When CuPt$_{4}$Ni$_{3}$ (space group Pmma) is calculated with r2SCAN, the states at Fermi level with spin-orbit coupling is 0.89 per eV per atom and the cohesive energy with spin-orbit coupling is 4.87 eV/atom. We ran r2SCAN on Sc4FePt3 (space group P4/mmm) and found that its colour CIELAB (L*) is 78, its colour CIELAB (a*) is -1, its colour CIELAB (b*) is 17 and its colour CIELAB (C*) is 17. We ran r2SCAN on WNbTa (space group C2/m) and found that its plasma frequency is 6.81 eV, its rms Fermi velocity is 5.69 ×10⁵ m/s, its resistivity times mean free path is 6.55 ×10⁻¹⁶ Ω m², its lowest plasma frequency is 5.30 eV, its highest plasma frequency is 7.47 eV and its resistivity times mean free path along best axis is 5.37 ×10⁻¹⁶ Ω m². We ran r2SCAN on nickel digermanide (space group Fm$\bar{3}$m) and found that its interband ε2 (0.5 eV) is 37, its interband ε2 (0.75 eV) is 24, its interband ε2 (1 eV) is 19, its interband ε2 (1.25 eV) is 15, its interband ε2 (1.5 eV) is 15 and its interband ε2 (2 eV) is 31.